DFT results

With r²SCAN, we obtain for the 10 O atoms (those within 4 Å of the defect) at interstitial H (charge -1; as H on metal; nearest metals Zn at 1.6 Å, Zn at 1.8 Å, In at 2.2 Å, Zn at 2.6 Å and Zn at 3.4 Å) in a-In-Zn-O (cation ratio In:Zn = 1:3) (remark: not checked against measurements; a learned potential made the glass; usually not the lowest form at this charge; includes a lasting rearrangement of the glass; without the cell's charged background, about 0.2 eV higher per unit of positive charge) a mean initial-state O 1s binding-energy shift (relative to the same atoms without the defect) of -0.04 eV.
With rev-vdW-DF2, we obtain for O substituting for one Ti atom at a depth of 1.1 Å in Si/Ti-terminated Ti5Si3(0001) (oxygen relaxes away from the ideal site) (remark: a whole plane shifted sideways, so it may depend on the slab's size; metastable, as the impurity lies over 1 eV lower away from the site) a height of O above the clean surface's top atoms of 0.70 Å, a displacement of O from the lattice site of 2.30 Å, a distance from O to the nearest Si of 1.84 Å, a distance from O to the nearest Ti of 1.96 Å, a Bader charge of O of -1.38 e and a largest displacement of a host atom of 1.11 Å.
With HSE06, we obtain for an adatom of Y on free-standing monolayer 2H-MoSe2 (remark: the same atoms are lower as another defect; the spin is unsure; such sites, shapes and spins missed their lab check) a net spin moment (charge 0) of 3 μB.
Calculations on bond cleavage in N2H4* to yield NH2NH* and H* on Ru(0001) with an acetylacetonate adlayer of 2.5 ligands nm⁻² (1.59 nm² cell, acac: acetylacetonate) with harmonic transition-state theory on RPBE//rev-vdW-DF2 (remark: the barrier may be too high, as the path starts above the reactants' lowest state) yield a log10 of the forward rate constant in s⁻¹ (200 °C) of 5.7, a log10 of the forward rate constant in s⁻¹ (300 °C) of 7.2, a log10 of the forward rate constant in s⁻¹ (400 °C) of 8.3 and a log10 of the backward rate constant in s⁻¹ (300 °C, per site at unit coverages) of 0.6.
With harmonic transition-state theory on optB88-vdW//rev-vdW-DF2, we obtain for the reaction step from Al(CH3)3* and WF6* to Al(CH3)3F* and WF5* on the W(110) facet (remark: the same calculation in rev-vdW-DF2 missed its lab check on barriers; an adsorbed state has a lower form, perhaps behind a barrier; no saddle, as the path falls straight to the products; further bonds break past the saddle) a log10 of the forward rate constant in s⁻¹ (200 °C, per site at unit coverages) of 13.0, a log10 of the forward rate constant in s⁻¹ (300 °C, per site at unit coverages) of 13.1 and a log10 of the forward rate constant in s⁻¹ (400 °C, per site at unit coverages) of 13.1.
Calculations on the third transition state in the aqueous cleavage of the Si-N bond of Si(NHSiH3)2(NH2)-NHSiH3 (a cluster model of silicon nitride) by HF with H3O⁺ (3 further explicit waters, etchant at 1 mol/L, its parts already together, associative path; at this point: Si-N breaks) with ωB97M-V/SMD//B3LYP-D4 yield a Si-N Wiberg bond order (bond to the leaving group) of 0.19, an intrinsic atomic orbital charge on the central Si of 1.83 e and an intrinsic atomic orbital charge on the leaving N of -0.98 e.
Calculations on an O atom (bonded to 3 Ga; 3.06 Å from the defect) (the higher in shift of 2 such) at an O vacancy (charge 0; the missing O was bonded to 3 Ga; nearest metals Ga at 1.6 Å, Ga at 1.6 Å, Ga at 1.9 Å, Ga at 3.4 Å and Ga at 3.5 Å) in Ga2O3 with an amorphous structure with r²SCAN (remark: not checked against measurements; a learned potential made the glass; with the core hole its sign may differ) yield an initial-state O 1s binding-energy shift (relative to its element's mean in the defect-free film) of 0.34 eV and an initial-state O 1s binding-energy shift (relative to the same atom without the defect) of -0.10 eV.
Calculations on N_O in low-density a-InGaZnO4 (4.75 g/cm³) (former O site (originally 3 × Zn at 1.95/2.00/2.05 Å, 1 × In at 2.06 Å), EF at CB edge, vs. 1/2 N2 and 1/2 O2) with HISS (remark: a learned potential made the glass; not checked against measurements, and a related check on crystals missed; a single hole may be bound too weakly; one site in one model) yield a formation energy (charge 0) of 5.08 eV.
With a collision-limit estimate on CCSD(T)//PBE0-D3(BJ), we obtain for the gas-phase reaction InMe2(NEt2) → InMe2 + NEt2 (remark: not checked against measurements) a log10 of an upper bound on the high-pressure rate constant in s⁻¹ (200 °C) of -9.9, a log10 of an upper bound on the high-pressure rate constant in s⁻¹ (300 °C) of -4.7 and a log10 of an upper bound on the high-pressure rate constant in s⁻¹ (400 °C) of -1.0.
With PBE0-D3(BJ)//ωB97X-D3(BJ), we obtain for the gas-phase electron-impact dissociative ionization TeO2Cl2 + e⁻ → Cl⁺ + TeO2Cl + 2e⁻ (remark: not checked against measurements) a thermochemical threshold energy at 0 K of 15.18 eV.
With B2GP-PLYP-D3(BJ)//ωB97X-D3(BJ), we obtain for dissociative ionization of gas-phase CFClBr2 by electron impact to give CFClBr⁺ + Br + 2e⁻ (remark: this method's mean absolute error is over its lab check's limit) a thermochemical threshold energy at 0 K of 10.51 eV.
Calculations on the reaction MoCp2* + H* → Mo(Cp)* + CpH* on Mo/Si-terminated tetragonal MoSi2(110) with harmonic transition-state theory on RPBE//rev-vdW-DF2 (remark: the saddle is only one stage's, and another may be higher; DFT didn't follow the whole path) yield a log10 of the forward rate constant in s⁻¹ (200 °C, per site at unit coverages) of 0.9, a log10 of the forward rate constant in s⁻¹ (300 °C, per site at unit coverages) of 3.0, a log10 of the forward rate constant in s⁻¹ (400 °C, per site at unit coverages) of 4.5 and a log10 of the backward rate constant in s⁻¹ (300 °C, per site at unit coverages) of 1.3.
With r2SCAN+rVV10, we obtain for a freestanding Hf0.5Zr0.5O2 membrane with (001) faces and 6 cation layers, derived from the monoclinic P21/c polymorph (Hf and Zr alternating plane by plane, 2 surface O swapped for 2 F apiece on each side of a cell of area 27 Å²) (remark: not checked against measurements) a surface energy (mean of both faces, relative to the crystal and free HF and H2O at 0 K) of -1.0 J/m2, an energy relative to the bulk monoclinic (P21/c) phase and free HF and H2O at 0 K of -264.4 meV per cation, an energy of the crystal that it was cut from relative to the bulk monoclinic (P21/c) phase of 0.4 meV per cation, an energy change from the bare film (per O replaced by 2 F, taking up HF and giving off H2O, negative if favorable) of -2.392 eV, a magnitude of the difference between its faces' vacuum levels of 0.02 eV and a change in ionisation energy from the bare film (from the bulk band edge, mean of both faces) of 1.74 eV.
Calculations on the aqueous conversion of [FeF(OH)(H2O)4] (octahedral, quintet) to [FeF(OH)(H2O)3] (square pyramidal, quintet) (mass-balanced with liquid-phase water) with r2SCAN-D4/SMD//B3LYP-D4 with no outer waters (remark: not checked against measurements) yield a standard Gibbs energy change at 25 °C of -2.1 kJ/mol.
With HSE06 (partly with r2SCAN force constants) + T-matrix and Boltzmann transport, we obtain for In incorporated on the Hf sublattice (InHf) in monoclinic HfO2 (space group P21/c) (1×10²⁰ cm⁻³ of defects in the -1 charge state, neglecting phonon-carrier scattering) (remark: the same calculation in r2SCAN missed its lab check on dopants that give free carriers; the defect's scattering is probably a little low; the host's anharmonic force constants fit less well than usual) a mean phonon-defect scattering rate (1.5 THz) of 1.0 ns⁻¹, a mean phonon-defect scattering rate (2 THz) of 3.3 ns⁻¹, a mean phonon-defect scattering rate (3 THz) of 13 ns⁻¹, a mean phonon-defect scattering rate (4 THz) of 22 ns⁻¹, a mean phonon-defect scattering rate (6 THz) of 17 ns⁻¹ and a mean phonon-defect scattering rate (8 THz) of 46 ns⁻¹.
With r²SCAN, we obtain for an O atom (bonded to 1 Ga and 3 Zn; 3.74 Å from the defect) at interstitial H (charge -1; as a hydroxyl; nearest metals Ga at 2.4 Å, Ga at 2.7 Å, In at 2.7 Å, Ga at 2.8 Å and Ga at 3.1 Å) in amorphous In-Ga-Zn-O (In:Ga:Zn = 2:1:1) (remark: such values missed their lab check; a learned potential made the glass; the structure isn't a minimum in HSE06; it may ionize in a larger cell; metals trap two of the electrons, and in HSE06 such forms are almost never as stable as charge +1) a quadrupole coupling C_Q of ¹⁷O of -2.88 MHz and a field-gradient asymmetry η of 0.19.